First-principles data

post-aragonite BaCO₃, valence-band holes / HSE06 with spin–orbit coupling / thermopower at 300 K for a doping level of 1e+18 cm⁻³: 653 uV/K / thermopower at 300 K for a doping level of 1e+19 cm⁻³: 456 uV/K / thermopower at 300 K for a doping level of 1e+20 cm⁻³: 264 uV/K / thermopower at 300 K for a doping level of 1e+21 cm⁻³: 108 uV/K
Sn2Sb2Te4S [P-3m1] / r²SCAN+rVV10 (remark: has imaginary modes) / largest imaginary phonon frequency: -29 cm⁻¹
CrAlGeO₆ [No. 102] / r²SCAN+U / vibrational free energy at 50 K: 83 meV/atom / vibrational free energy at 100 K: 82 meV/atom / vibrational free energy at 200 K: 78 meV/atom / vibrational free energy at 298 K: 67 meV/atom / vibrational free energy at 600 K: 3 meV/atom / vibrational free energy at 1000 K: -137 meV/atom
Bi₂Pd₂ZrMg [No. 122], 300 K / DFT-r2SCAN (remark: metallic, and in good metals electrons carry most of the heat; the lattice part leaves out scattering by electrons, so may be too high) / lattice component of thermal conductivity (κ_l): 4.9 W/m-K / isotopically pure κ_ph: 4.9 W/m-K / lattice thermal conductivity κ_L for 100 nm grains: 2.6 W/m-K / lattice component of thermal diffusivity: 2.8 mm²/s / volumetric specific heat at constant volume: 1.76 MJ/(m³ K) / heat-capacity-weighted relative anharmonic linewidth (% of phonon frequency): 0.97
ZrGe2O6 [P-31m], at 600 K / DFT-r2SCAN / third-order force as a percentage of the second-order force for classical thermal displacements: 16 / four-phonon share of heat-carrying phonon scattering in per cent: 5 / tunnelling contribution as a percentage of thermal conductivity: 8
BaAlH5 [Pna21] / DFT-r2SCAN / average phonon frequency of the Ba atoms: 80 cm⁻¹ / average phonon frequency of the Al atoms: 294 cm⁻¹ / average phonon frequency of the H atoms: 1004 cm⁻¹
In2Se3 [I41md] / r²SCAN+rVV10 / square root of the per-axis mean-square displacement (MSD) of In at 298 K: 0.157 angstrom / square root of the per-axis mean-square displacement (MSD) of Se at 298 K: 0.179 angstrom
Na2SiO2(OH)2·4H2O [P-1], electrons / HSE06 with spin–orbit coupling / thermopower at 300 K for a doping level of 1e+18 cm⁻³: -410 uV/K / thermopower at 300 K for a doping level of 1e+19 cm⁻³: -219 uV/K / thermopower at 300 K for a doping level of 1e+20 cm⁻³: -71 uV/K
Sr2Pt2Cu [Immm] / DFT-r2SCAN / Drude plasma frequency: 4.2 eV / rms electron speed at E_F: 0.70 ×10⁶ m/s / ω_log: 9.9 meV / ħω̄_2: 11 meV / Eliashberg function moment 2∫ω α²F(ω) dω: 26 meV² / phonon energy at which the cumulative electron-phonon coupling λ(ω) reaches half its total: 9.9 meV
Ba₃SiS₅ [No. 140], conduction-band electrons / r²SCAN with spin–orbit coupling / thermopower at 600 K for a doping level of 1e+18 cm⁻³: -637 uV/K / thermopower at 600 K for a doping level of 1e+19 cm⁻³: -439 uV/K / thermopower at 600 K for a doping level of 1e+20 cm⁻³: -250 uV/K / thermopower at 600 K for a doping level of 1e+21 cm⁻³: -100 uV/K
ZnSiSb2 [I-42d] / r²SCAN and r²SCAN+rVV10 / low-frequency dielectric constant: 15
Ba₂GeSe₂S₂ [No. 11], 300 K / r²SCAN+rVV10 / 50% thermal conductivity accumulation frequency: 32 cm⁻¹ / 90% thermal conductivity accumulation frequency: 78 cm⁻¹